{"formula": "ferroelectric orthorhombic HfO₂", "case": "Oᵢ-Hᵢ complex, charge -3, C1 symmetry, local vibrational mode: the 2nd highest of 4", "xc": "DFT (r2SCAN)", "mode kinetic energy fraction on the defect H": 0.97}
{"formula": "amorphous ZrO2 on amorphous SiO2", "case": "interstitial H (charge +1; 2.0 Å into the amorphous SiO2 from the interface; nearest its centre are H at 0.0 Å, O at 1.0 Å and Si at 2.3 Å) in a stack", "xc": "PBEsol on HSE06 geometries", "remark": "atoms' shifts narrowly missed their lab check; one small model of the interface", "initial-state O 1s binding energy shift due to the defect, for a single atom 1.0 Å from the defect centre [eV]": 2.34, "initial-state Si 2p binding energy shift due to the defect, for a single atom 2.3 Å from the defect centre [eV]": 0.96, "initial-state O 1s binding energy shift due to the defect, for a single atom 2.6 Å from the defect centre [eV]": 0.59, "defect-induced O 1s XPS binding energy shift in the initial-state approximation, averaged over 2 atoms located 2.8 Å from the center of the defect [eV]": 0.42, "initial-state Zr 3d binding energy shift due to the defect, for a single atom 3.0 Å from the defect centre [eV]": 0.54, "initial-state O 1s binding energy shift due to the defect, for a single atom 3.0 Å from the defect centre [eV]": 0.32}
{"formula": "diamond cubic Si", "sg": "Fd-3m", "case": "S on Si's site next to S on Si's site, net spin 0 μB at charge +2 and 1 μB at charge +1", "xc": "HISS", "remark": "such barriers missed their lab check, and real ones can be far lower", "Marcus barrier for electron capture in charge state +2 [eV]": 1.33}
{"formula": "NH₂/NH-terminated β-Si₃N₄(0001) (6.0 NH₂ nm⁻², 6.0 NH nm⁻²)", "case": "band of the bend of CH bonded to two C and Ru (mixed with the C-C stretch of CH2 bonded to two C; the 4th highest in wavenumber of 7 such; one mode per cell) at the reacting site after the step Ru(chd)(CO)3 → Ru(chd)(CO)2* + CO (chd = 1,3-cyclohexadiene), 1.5 nm² cell", "xc": "r2SCAN+rVV10", "remark": "the product may have lower forms", "contribution of the assigned motion to the band [%]": 53}
{"formula": "α-cristobalite SiO₂ cut along the (101) plane and hydroxylated to 4.9 Q³ Si–OH groups per nm²", "case": "etch step (*CH2)SiF3 + H2O(g) → *CH3 + SiF3(OH)(g) (H2O breaking the last Si-C back bond), 1.63 nm² cell", "xc": "r2SCAN+rVV10", "E_HOMO of the reacted slab (E_vac = 0, any gas product removed) [eV]": -7.81, "vacuum-aligned lowest unoccupied level of the product slab, free of gaseous products [eV]": -1.25, "change in outward dipole moment per cell after the reaction step and removal of any gaseous product, relative to the surface before the step [e Å]": 0.38}
{"formula": "GaN", "case": "Be_Ga-Be_Ga complex, charge -1, spin 1/2, about Cs symmetry, nucleus: Be with 4 N at 1.77 to 1.83 Å, part of the defect, 1.77 Å from the atom with the most spin", "xc": "hybrid DFT (HSE06)", "A_iso(⁹Be) [MHz]": 4.21, "⁹Be dipolar HFC constant A_dip (A∥ = A_iso + 2A_dip) [MHz]": -1.12, "CQ(⁹Be) [MHz]": 0.25, "spin density integrated over the atom's Voronoi cell [electrons]": -0.006, "s-orbital spin population in the atom's PAW sphere [electrons]": -0.003, "l = 1 component of the spin population in the atom's PAW sphere [electrons]": -0.007}
{"formula": "an adlayer of acac on Rh(100)", "case": "1.16 nm² cell, acac: acetylacetonate", "xc": "rev-vdW-DF2", "remark": "not checked against measurements; a forced packing, past saturation", "average formation energy ΔE_form per adsorbed species at 5.2 adsorbates/nm², with gaseous CH₄, H₂O and H₂ as references [eV]": 5.30}
{"formula": "HfO₄Zr", "sg": "P1̄, triclinic", "case": "Pd_Hf center, an ordered alloy, with the pure elements as reservoirs", "xc": "hybrid DFT (HSE06)", "remark": "a hybrid suits this metal reservoir poorly; not checked against measurements", "midgap formation energy [eV]": 10.45, "thermodynamically stable charge state at EF = E_VBM + Eg/2 [e]": -2, "formation energy at the VBM for charge state 0 [eV]": 11.21, "formation energy at the VBM for charge state -1 [eV]": 13.50, "formation energy at the VBM for charge state -2 [eV]": 15.90, "formation energy at the VBM for charge state -3 [eV]": 20.14}
{"formula": "initially clean amorphous InGaZnO₄ after adsorption of 3.4 HCl/nm²", "case": "removal of one surface atom as ZnCl2(g), 1.16 nm² cell", "xc": "RPBE//r2SCAN+rVV10", "remark": "not checked against measurements; a rebuilt layer, which a real surface needn't reach; an upper bound; one patch of a glass that a learned potential made", "minimum removal energy over the sites sampled, any ligands coming from the surface [eV]": 2.45}
{"formula": "MoS₂", "case": "Mo primary knock-on atom (PKA), 2H polytype, bonded to 6 S, 150-atom cell at 0 K, at r2SCAN+rVV10's lattice, kicked along [-1 0.52 0.48 0.11], 36° from pointing at a bonded neighbour, on a line that passes 0.9 Å from the Mo atom 3.0 Å ahead, one trajectory after a recoil of 32.6 eV", "xc": "RPBE on r2SCAN geometries", "remark": "not checked against measurements; run without spin, though a magnetic state lies lower", "total formation energy of the relaxed residual defects [eV]": 8.50}
{"formula": "cubic Al₃InP₄", "sg": "P4̄3m, cubic", "case": "Nb_Al center, an ordered alloy", "xc": "r2SCAN with HSE06 band edges", "remark": "less sure for a partly filled d or f shell; the host's gap may be too narrow", "(2+/+) level relative to the valence band maximum [eV]": 0.41, "(2+/+) level's depth below the conduction band minimum [eV]": 1.99, "(+/0) level relative to the valence band maximum [eV]": 1.11, "(+/0) level's depth below the conduction band minimum [eV]": 1.29}
{"formula": "reaction MoO2(acac)2* → MoO2(CH3C(O)CC(CH3)O)(acac)* + H* on Mo(110) precovered with 4.6 O per nm²", "case": "1.75 nm² cell, acac: acetylacetonate", "xc": "harmonic transition-state theory on rev-vdW-DF2", "remark": "this method missed its lab check on clean surfaces' barriers; may be too fast, as any rise to the separated fragments isn't counted", "log10(kf/s⁻¹) at 200 °C": 7.9, "log10(kf/s⁻¹) at 300 °C": 8.8, "log10(kf/s⁻¹) at 400 °C": 9.5, "log10 of the reactive sticking coefficient at 300 °C, neglecting site blocking by the layer": 0.0}
{"formula": "initial complex formed between MoO(CH₃O)₂Cl₂ and CH₃OH in the gas phase before protolytic cleavage to MoO(CH₃O)₃Cl and HCl", "case": "singlet", "xc": "ωB97X-D3(BJ)", "r_Mo–Cl (bond cleaved in the reaction) [Å]": 2.35, "MBO of the Mo–Cl bond that breaks in the reaction": 0.90, "r_H–O (bond cleaved in the reaction) [Å]": 0.97, "MBO of the H–O bond that breaks in the reaction": 0.95, "d(Mo–O) for the bond formed by the reaction [Å]": 2.50, "Mo-O Mayer bond order (bond formed by the reaction)": 0.15}
{"formula": "an extra Ir atom in amorphous La2Si2O7", "case": "charge +1, Fermi level at mid-gap, mean over cells' lowest sites", "xc": "PBEsol on r2SCAN geometries", "remark": "not checked against measurements; a learned potential made the glass", "E_sol (ref. bulk Ir) [eV]": 3.08, "solution energy relative to an isolated Ir atom [eV]": -5.30}
{"formula": "the aqueous cleavage of the Si-N bond of Si(NH2)2F-N(SiH3)2 (a cluster model of silicon nitride) by HO2⁻ (keeping its O-O bond)", "case": "3 further explicit waters, etchant at 1 mol/L, associative path", "xc": "LC-ωPBE-D3(BJ)/SMD//B3LYP-D4", "remark": "this method missed its lab check; the change with temperature is unreliable; probably overstates the barrier, as another protonated group would leave first; ωB97M-V's Si-N barriers are far below those from measured etch rates", "lg(k/s⁻¹) per bond from Eyring theory at 80 °C and c(etchant) = 1 mol/L": 1.1}
{"formula": "amorphous ternary oxide containing indium and gallium in a mole ratio of 1 to 5", "case": "O atom (bonded to 3 Ga; to 1 In and 3 Ga without the defect; 3.93 Å from the defect) at an O vacancy (charge 0; the missing O was bonded to 1 In and 2 Ga; nearest metals In at 1.4 Å, Ga at 1.5 Å, Ga at 2.5 Å, In at 3.4 Å and Ga at 3.6 Å)", "xc": "DFT (r2SCAN)", "remark": "not checked against measurements; a learned potential made the glass; with the core hole its sign may differ", "initial-state contribution to the O 1s binding energy shift from the average over O atoms in the defect-free film [eV]": 0.17, "change in the atom's initial-state O 1s binding energy on introducing the defect [eV]": -0.18}